r²SCAN predicts that Mn2Ni4InSn in P4/mmm has a magnetization M of 1.15 μ_B/atom.
r²SCAN gives Ga2Th in I4_1/amd a magnetization M of 0.00 μ_B/atom.